DFT results

Within RPBE ΔSCF on r2SCAN+rVV10 geometries, a surface Ti atom (bonded to 3 O, and to 2 O of the adsorbate; 0.8 Å above the adsorbate-free surface's top heavy atom) beside intact adsorbed O2 on O/TiN(111) (1 ML in bulk-continuation N sites, 1/3 of the O present as OH) (adsorbed at an areal density of 1.08/nm²) (remark: its lab check passed, but had no case like this; an idealized termination; its calibration, in a metal, may not carry over; at best metastable, as a reacted form is lower; a bond of the surface opens) is found to have a core-level Ti 2p3/2 binding energy (from the Fermi level, calibrated to one measured line) of 455.93 eV.